{"compound": "LiTlZrBr6", "space_group": "P-31c", "method": "r²SCAN+rVV10 shifted to the HSE06 gap", "absorption threshold for vertical transitions at α = 1 μm⁻¹ [eV]": 3.33, "calculated absorption threshold measured from the band-gap energy [eV]": 0.36, "absorption threshold for vertical transitions at α = 10 μm⁻¹ [eV]": 3.42, "optical absorption coefficient for vertical transitions at a wavelength of 589 nm [per μm]": 0.00, "photovoltaic efficiency limit of a 0.5 μm film from direct optical transitions [%]": 2.1}